First-principles data

RPBE//r2SCAN+rVV10 gives the etch step *SnF + HCl(g) → *SnF-Cl + H (on 1 F) (HCl splitting its H-Cl bond) on fluorinated rutile SnO2(110), with 4.7 terminal F and 4.7 bridging F per nm² (1.29 nm² cell) (remark: not checked against measurements; sensitive to the slab's thickness) an adsorption energy before reaction (negative if bound) of 0.02 eV. PBE0-D3(BJ)//ωB97X-D3(BJ) predicts that gaseous TaF5(PMe3) (name: pentafluoro(trimethylphosphine)tantalum) (remark: not checked against measurements) has a vertical ionization energy of 10.08 eV, an adiabatic ionization energy (the cation is in loosely held pieces) of 8.56 eV, an adiabatic electron affinity of 0.54 eV and an anion vertical detachment energy of 1.32 eV. r2SCAN ΔSCF on r2SCAN+rVV10 geometries predicts that a C atom (in a molecule with no bond to the surface; bonded to H and 2 O) of intact adsorbed HCOOH on Si(100)-(2×1) slab with one OH at the same end of every dimer in a row and one H at the opposite end (0.85 nm⁻² coverage) (remark: not checked against measurements; at best metastable, as a reacted form is lower) has an initial-state part of the C 1s shift (relative to C bonded to H and 2 O in gaseous HCOOH) of 0.09 eV. B3LYP-D4/C-PCM gives the first transition state in the aqueous cleavage of the Si-H bond of SiH(SiH3)2-H (a cluster model of silicon) by OH⁻ (1 further explicit water, etchant at 1 mol/L, associative path; at this point: Si-O forms) a Si-H distance (bond to the leaving group) of 1.517 Å, a magnitude of the imaginary frequency of 36 cm-1, a Si-O distance (forming bond) of 2.519 Å and an angle between the forming bond and the bond to the leaving group of 178 degrees. HSE06//r2SCAN+rVV10 predicts that the initially bare AlN(10-10) surface at HCl coverage of 3.2 nm⁻² (simulation cell with a 0.93 nm² cross-section parallel to the surface) has a shift of the vacuum level from the unmodified surface (against the potential deep in the slab) of 1.47 eV. B2GP-PLYP-D3(BJ)//ωB97X-D3(BJ) predicts that the gas-phase dissociative ionization e⁻ + TiCp(NMe2)3 → Ti(NMe2)3⁺ + Cp + 2 e⁻ (remark: not checked against measurements) has a thermochemical threshold energy at 0 K of 9.05 eV. HSE06-D3(BJ)//r2SCAN+rVV10 predicts that the reaction AlCl3* → Al vacancy + AlCl3(g) at a top Al atom (originally bonded to 5 F) on α-AlF3(01-12) at its fivefold-coordinated site (simulation cell with a 1.92 nm² cross-section parallel to the surface) (remark: not checked against measurements; a state may be metastable) has a desorption energy of the etch product of 2.88 eV. GGA-PBEsol predicts that the band of the Ru-Mo stretch of Mo bonded to five F and three Ru (mixed with the skeletal bend at Mo bonded to five F and three Ru; motion of the slab's own bonds; one mode per cell) at the reacting site after the step MoF6 → MoF5* + F* on bare Ru(0001) (1.0 nm² cell) (remark: such values missed their lab check in r2SCAN+rVV10; the product may have lower forms) has a harmonic wavenumber of 331 cm-1. LAK predicts that Co2ScSi2 (I4/mmm) (r²SCAN geometry) has a ballistic conductance per area (across the (001) plane) of 0.625 ×10¹⁵ S/m², a ballistic conductance per area (across the (100) plane) of 0.452 ×10¹⁵ S/m², a ballistic conductance per area (across the (110) plane) of 0.434 ×10¹⁵ S/m², a ballistic conductance per area (across the (101) plane) of 0.478 ×10¹⁵ S/m² and a ballistic conductance per area (across the (111) plane) of 0.458 ×10¹⁵ S/m². r²SCAN predicts that In2O3 (Ia-3) with F on 4.17% of the O sites (1.9×10²¹ cm⁻³) (periodic array of neutral dopants, at the undoped r2SCAN lattice, no spin-orbit coupling) (remark: the same calculation in HSE06 missed its lab check) has a calculated change in the band gap on doping (between the host-like band edges) of -0.086 eV. r2SCAN+rVV10 predicts that the removal of one surface atom as AlBr2(g) on bare Al(110) following bromine adsorption, 17.8 × 10¹⁴ cm⁻² Br added (simulation cell with a 0.90 nm² cross-section parallel to the surface) (remark: not checked against measurements; a rebuilt layer, which a real surface needn't reach; an upper bound) has a removal energy (at the easiest site found, with any ligands taken from the surface) of 1.14 eV. r2SCAN+rVV10 predicts that an unsupported (-111) nanosheet comprising 5 cationic layers of m-Hf0.5Zr0.5O2 (P21/c) (Hf and Zr on alternating planes, each surface covered with 2 H2O per 44 Å² cell) (remark: not checked against measurements; sensitive to the arrangement of H) has an effective coordination number in cation layer 1 (counted from the face with the higher vacuum level) of 6.5, an effective coordination number in cation layer 2 (counted from the face with the higher vacuum level) of 6.8, an effective coordination number in cation layer 3 (counted from the face with the higher vacuum level) of 6.7, an effective coordination number in cation layer 4 (counted from the face with the higher vacuum level) of 6.8 and an effective coordination number in cation layer 5 (counted from the face with the higher vacuum level) of 6.5. HSE gives an Y_C center in zinc-blende CSi (remark: not checked against measurements) a transition level above valence band (+3/+2) of 1.09 eV and a transition level below conduction band (+3/+2) of 1.13 eV. r2SCAN+rVV10 predicts that the band of the rock of CH3 bonded to Si (mixed with the motion of the slab's own bonds; antisymmetric Si-C stretch of CH3 bonded to Si; the 3rd highest in wavenumber of 3 such; one mode per cell) at the reacting site after the step O-H* + O-SiMe2(NMe2)* → (O)2SiMe2* + HNMe2 (earlier: SiMe2(NMe2)2 binds at O-H and loses NMe2 as HNMe2) on a-SiO2 surface at a coverage of 4.1 OH/nm² (cell covering 1.5 square nanometres) (remark: one small patch, and a learned potential made the glass; the product may have lower forms; less sure, as it couples to atoms that were held) has a share of the named motion in the band of 44 %. ωB97M-V//ωB97X-D3(BJ) gives dissociative electron attachment to gas-phase CrOF3 yielding CrOF2⁻ + F (remark: not checked against measurements; unsure, as CCSD(T) disagrees; the double hybrid and the other functionals disagree) a thermochemical threshold energy at 0 K of 0.95 eV. CCSD(T)//ωB97X-D3(BJ) gives gaseous MnI2 (name: manganese diiodide) (remark: not checked against measurements; probably a little low, as the bonds to iodine come out too short) a vertical electron affinity of 1.49 eV and an anion vertical detachment energy of 1.51 eV. r2SCAN-D4//ωB97X-D3(BJ) gives the gas-phase dissociation Rh(allyl)(CO)2 → Rh(allyl)(CO) + CO (remark: not checked against measurements) a bond dissociation energy at 0 K of 2.17 eV. CCSD(T)//ωB97X-D3(BJ) gives the gas-phase ion-pair formation e⁻ + V(SH)3 → V(SH)2⁺ + SH⁻ + e⁻ (remark: not checked against measurements; some of this molecule's thresholds have a large triples correction) a thermochemical threshold energy at 0 K of 8.72 eV. a mean-field microkinetic model on rev-vdW-DF2 (worse than guessing on published processes) predicts that thermal ALD of RhSi on Si-terminated MnP-type RhSi(011) (axes b < a < c) from Rh(Me-amd)(CO)2, then SiH3Cl (doses: 10 Pa for 2 s then 100 Pa for 10 s, with 5 s purges, Me-amd: N,N'-dimethylacetamidinate) (remark: this model missed its lab check; growth from the precursor alone may be false; the precursor already loosens a ligand as it lands; the model has no sink for the precursor's carbon, so any that stays limits growth; some by-products' volatility is assumed; by-products leave only because the model's crowding weakens their binding; unlimited, CVD-like growth from an endless supply of gas, with solid C favoured) has a net Rh growth per cycle (200 °C) of 3.6 atoms/nm² and a net Si growth per cycle (200 °C) of 4.8 atoms/nm². r²SCAN gives an O atom (bonded to 1 In and 3 Zn; 2.74 Å from the defect) at interstitial H (charge -1; as H on metal; nearest metals Zn at 1.6 Å, Zn at 1.9 Å, In at 2.7 Å, Zn at 2.9 Å and Zn at 2.9 Å) in non-crystalline In-Zn oxide of metal composition In:Zn = 1:3 (remark: not checked against measurements; a learned potential made the glass; usually not the lowest form at this charge; includes a lasting rearrangement of the glass; without the cell's charged background, about 0.2 eV higher per unit of positive charge; with the core hole its sign may differ) an initial-state O 1s binding-energy shift (relative to its element's mean in the defect-free film) of -0.08 eV and an initial-state O 1s binding-energy shift (relative to the same atom without the defect) of 0.01 eV. HSE06 on r2SCAN+rVV10 geometries gives SrTiO3 (perovskite, 8 f.u. cell, 5 Hf in place of Ti) (single SQS, zero stress, space group P1) (remark: not checked against measurements) a calculated band gap of 4.23 eV. r²SCAN gives an O atom (bonded to 2 Ga and 1 Zn; 2.73 Å from the defect) at interstitial H (charge +1; as a hydroxyl; nearest metals Zn at 2.4 Å, Ga at 2.4 Å, Ga at 2.5 Å, Ga at 2.5 Å and Zn at 2.6 Å) in amorphous 1:3:6 indium-gallium-zinc oxide (remark: such values missed their lab check; a learned potential made the glass; includes a lasting rearrangement of the glass) a quadrupole coupling C_Q of ¹⁷O of 4.48 MHz and a field-gradient asymmetry η of 0.38. r2SCAN-D4/SMD//B3LYP-D4 predicts that the aqueous cleavage of the Si-O bond of Si(OPO(OH)2)(OSiH3)2-OSiH3 (a cluster model of SiO2) by HF2⁻ (3 additional explicit water molecules, 1 M etchant, associative mechanism) (remark: this method missed its lab check) has a Gibbs energy barrier at 25 °C (largest rise from the reactants or any minimum reached first) of 26.5 kJ/mol and a log10 of the Eyring rate per bond in s⁻¹ (25 °C, 1 mol/L of etchant) of 8.2. PBE0-D3(BJ) gives gaseous GaF3(PH3) a dipole moment of 6.40 D, a HOMO energy of -9.82 eV, a calculated HOMO-LUMO gap of 8.60 eV, a zero-point energy of 87.0 kJ/mol, a standard entropy at 298 K of 372 J/(mol K) and a harmonic wavenumber of the strongest infrared band of 699 cm-1. r2SCAN on r2SCAN+rVV10 geometries predicts that a C atom (in C10H28N5Ta; bonded to 3 H and N; one of 9 alike) of reacted Ta(NMe2)5 (split into C10H28N5Ta (on Ir and O) and 2 × H (on Ir)) on Ir(111), with a quarter layer of O in fcc hollows (2×2) (coverage 0.98 per nm²) (remark: other products may be lower) has a Bader charge of C (ground state) of 0.28 e, a Bader charge of C (with the core hole, counting its charge) of -0.80 e, an adsorbate's gain of Bader electrons with the core hole (which overstates the charge transfer) of 0.45 and a range of the initial-state C 1s shifts over the like atoms (highest less lowest) of 0.55 eV. rev-vdW-DF2 gives substitutional Cl on one Al site 5.3 Å below the Al-terminated Al3Ta(110) surface a height of Cl above the clean surface's top atoms of -5.28 Å, a displacement of Cl from the lattice site of 0.45 Å, a distance from Cl to the nearest Ta of 2.52 Å, a distance from Cl to the nearest Al of 2.73 Å, a Bader charge of Cl of -0.94 e and a largest displacement of a host atom of 0.22 Å. RPBE ΔSCF on r2SCAN+rVV10 geometries predicts that a C atom (in C6H6N; bonded to H and 2 C, and to Cu of the surface) of the adsorbed product of the step aniline → NHPh* + H* (aniline dissociates at a bond to H) on adsorbate-free Cu (111) facet (1.14 nm⁻² coverage) (remark: not checked against measurements; the product may have lower forms) has a core-level C 1s binding-energy shift (relative to C bonded to H and 2 C in gaseous aniline, 1.39 and 1.40 Å from its heavy neighbours, after adding the adsorbate-free surface's work function) of -0.91 eV. rev-vdW-DF2 predicts that the reaction CH3CHCHC* → CH3CCHC* + H* on Rh(111) has a C-H distance in the transition state (breaking bond) of 1.55 Å, a magnitude of the transition state's imaginary frequency (rigid slab) of 788 cm-1, a net Bader charge on the adsorbate in the transition state of -0.36 e and a zero-point correction to the forward barrier of -0.14 eV. r2SCAN-D4//ωB97X-D3(BJ) gives the gas-phase dissociation MeNHNH2 → CH3NNH2 + H (parent molecule: methylhydrazine) (remark: not checked against measurements) a bond dissociation energy at 0 K of 3.06 eV. CCSD(T)//ωB97X-D3(BJ) predicts that the gas-phase dissociative ionization e⁻ + Ta(O)Me2 → TaMe2 + O⁺ + 2 e⁻ (remark: not checked against measurements; spin-contaminated) has a thermochemical threshold energy at 0 K of 21.85 eV. r²SCAN gives a Zn atom (bonded to 4 O; 3.88 Å from the defect) at interstitial H (charge +1; as a hydroxyl; nearest metals Ga at 2.4 Å, Ga at 2.5 Å, Zn at 2.7 Å, Ga at 3.0 Å and Ga at 3.1 Å) in amorphous InGaZnO4 (remark: not checked against measurements; a learned potential made the glass; without the cell's charged background, about 0.2 eV higher per unit of positive charge; with the core hole its sign may differ) an initial-state Zn 1s binding-energy shift (relative to its element's mean in the defect-free film) of 0.06 eV and an initial-state Zn 1s binding-energy shift (relative to the same atom without the defect) of 0.00 eV. BEEF-vdW on rescaled rev-vdW-DF2 geometries gives one Ge atom filling a single Zr vacancy 4.3 Å beneath the Si-terminated (021) facet of ZrSi2 (axes c < a < b) (remark: the same calculation in rev-vdW-DF2 missed its lab check on pure metals; reference state: metastable, as a structure with a displaced host atom lies lower) a segregation energy (from the like site 4.6 Å deep, negative if this site is favored) of 0.10 eV.